Simulation summary

[r²SCAN] Hf3Si2 on Si(001), with As segregated at the interface: interface energy = 1.11 J/m^2
[r²SCAN] Te substituting for Ge at the NiGe(001)/Ge(001) interface, 1.03×10¹⁴/cm² (remark: the contact is strongly strained; an idealized interface; this method failed its lab check): dopant energy on the Ge sublattice deep inside NiGe, relative to the primary interface site = 1.31 eV
[r²SCAN] Ga2AsSb channel with an a-Zr0.8Hf0.2O2 dielectric (remark: a learned potential made the glass; this method failed its lab check): volumetric mass density of the gate dielectric = 6.106 g/cm^3, insulator's high-frequency relative permittivity ε∞ = 4.510
[r²SCAN+rVV10] monoclinic ScNbO4(110) deposited on cubic TiCoSb(110): work of separation per unit area = 1.29 J/m^2, smallest cross-interface atomic separation = 1.88 Å, interface dipole = -0.16 eV
[r²SCAN+rVV10] P63cm YInO3(10-10) on Cmc21 Ag2GeS3(010): work of separation per unit area = 1.09 J/m^2, smallest cross-interface atomic separation = 1.82 Å, interface dipole = -1.37 eV
[r²SCAN+rVV10] β-Ba2TiO4(001) deposited on tetragonal Zr3GeO8(101): work of separation per unit area = 1.54 J/m^2, smallest cross-interface atomic separation = 2.02 Å, interface dipole = -1.87 eV
[r²SCAN+rVV10] tetragonal MoO2(100) deposited on cubic RuAl(110): work of separation per unit area = 2.31 J/m^2, smallest cross-interface atomic separation = 1.88 Å, ΔΦ (film relative to the substrate) = 1.54 eV
[r²SCAN+rVV10 with HSE06 band edges] hexagonal WN(10-10)/rhombohedral CuAlO2(01-12) interface (remark: this method failed a lab check: a barrier's change between two metals on one substrate): barrier height ΦBn = 1.85 eV, barrier height ΦBp = 1.65 eV
[r²SCAN+rVV10] tetragonal TiAl(001) deposited on cubic Lu2O3(100): smallest cross-interface atomic separation = 1.96 Å, interface dipole = 0.41 eV
[r²SCAN+rVV10] monoclinic La2Si2O7(011) deposited on monolayer WS2 (remark: this method missed its lab check): total (electronic + ionic) dielectric constant of the film's bulk phase along the interface normal = 11.3, bulk high-frequency dielectric constant of the film material along the film normal = 3.26
[HSE] Al-doped TiSi(010)/Si(110) interface (Al on Si site), 1.59×10¹⁴/cm² (remark: an idealized interface; the same calculation in r2SCAN failed its lab check): ΦBn = 0.58 eV, p-type Schottky barrier height = 0.57 eV
[a dielectric-dependent hybrid + SOC] β-Al1.25In0.5Ga0.25O3/β-Al0.25Ga1.75O3 on β-Al1.25In0.5Ga0.25O3(001): Ec(second layer) - Ec(first layer) = -0.257 eV, calculated bandgap of the first layer = 5.581 eV, calculated bandgap of the second layer = 5.146 eV
[HSE] Ga-doped ZrSi2(010)/Si(001) interface (Ga on Si site), 1.69×10¹⁴/cm² (remark: the contact is strongly strained; the reference site may not be converged; a lone dopant may differ; an idealized interface; the same calculation in r2SCAN failed its lab check): ΔE_seg (bulk Si → interface) = -1.10 eV, bulk-to-interface segregation energy ΔE_seg (ZrSi2 bulk reference) = 0.14 eV, partition energy in ZrSi2 relative to Si = -1.24 eV
[r²SCAN with HSE06 band edges] TaIr on O-terminated diamond(111) (remark: this method failed its lab check): barrier height ΦBn = 3.90 eV, barrier height ΦBp = 1.39 eV
[r²SCAN with HSE06 band edges] ZrNi2Si2 on AlGaN2(10-10) (remark: this method failed its lab check): barrier height ΦBn = 1.33 eV, barrier height ΦBp = 2.85 eV
[r²SCAN+rVV10] trigonal Sb2Te(0001) deposited on cubic RbCaF3(100) (remark: this method failed a lab check: work of separation): work of separation per unit area = 0.22 J/m^2
[r²SCAN] Ti5Ge3 on AlP(001): interface energy = 0.72 J/m^2
[r²SCAN+rVV10] interface between Ir(111) and baddeleyite-type HfO2(111): interface spacing = 1.76 Å
[r²SCAN+rVV10] C15 HfMo2(111) deposited on tetragonal TiAl(001): work of separation per unit area = 5.31 J/m^2, smallest cross-interface atomic separation = 2.59 Å, ΔΦ (film relative to the substrate) = 0.15 eV
[r²SCAN with HSE06 band edges] crystalline Zr3ScC4/a-Al2O3 interface, interfacial oxygen 7 nm⁻² (remark: a learned potential made the glass; doubtful): barrier height ΦBp = 3.94 eV
[HSE06 + SOC] InGaAs (25% In)/InAlAs (18.75% In) heterostructure, coherently strained to (001)-oriented GaAs: Ec(second layer) - Ec(first layer) = 0.403 eV, Ev(first layer) - Ev(second layer) = 0.495 eV, calculated bandgap of the first layer = 0.950 eV, calculated bandgap of the second layer = 1.848 eV
[r²SCAN+rVV10 with HSE06 band edges] interface between Cr(110) and LaScO3(001): barrier height ΦBn = 1.24 eV
[r²SCAN+rVV10 with HSE06 band edges] film of rhombohedral Ba3As2O8(0001) on trigonal Pd3P2S8(0001): Ev(film) - Ev(substrate) = 0.75 eV, Ec(film) - Ec(substrate) = 4.49 eV
[r²SCAN+rVV10 with HSE06 band edges] monolayer MoTe2/Cu3Au(111) interface (remark: this method failed a lab check: a barrier's change between two contacts, against spectra): barrier height ΦBn = 0.542 eV, barrier height ΦBp = 0.834 eV